Simulation summary

| compound | functional | most stable charge state for EF at midgap [e] |
|---|---|---|
| Cl on Se's site beside a vacancy of Se across the layer in free-standing monolayer 2H-WSe2 | r2SCAN+rVV10 | 0.00 |